Calculated properties

Mg₃La₄Co₂(110) surface in P2/m, #10, film thickness 6.6 Å; r2SCAN; work function: 2.7 eV
ruthenia in Pa3̄, #205, ruthenium-site bismuth, on 1 of 8 sublattice sites; HSE06; density of states within about 0.4 eV of the Fermi level: 0.301 states/eV per atom